Simulation summary

At the r²SCAN ΔSCF on r²SCAN+rVV10 geometries level, a C atom (in C8H24N4Ta; bonded to 3 H and N; one of 8 alike) of the adsorbed product of the step O-H* + Ta(NMe2)5 → O-Ta(NMe2)4* + HNMe2 on hydroxylated monoclinic HfO2(001), with 7.6 bridging OH per nm² (coverage 0.95 per nm²) (remark: its lab check passed, but had no case like this; the product may have lower forms) shows a binding energy E<sub>b</sub> of the carbon 1s level with respect to the vacuum level of the surface without adsorbates (calibrated to one measured line) of 290.48 eV.
At the r²SCAN ΔSCF on r²SCAN+rVV10 geometries level, a C atom (bonded to 3 H and C; one of 8 alike) of intact adsorbed Hf(OiPr)4 on amorphous SiO<sub>2</sub> with a surface OH density of 4.1 nm⁻² (areal coverage of 0.34 per square nanometer) (remark: its lab check passed, but had no case like this; one small patch, and a learned potential made the glass; the surface is metastable, as it has a lower form; at best metastable, as a reacted form is lower) shows a binding energy E<sub>b</sub> of the carbon 1s level with respect to the vacuum level of the surface without adsorbates (calibrated to one measured line) of 289.96 eV.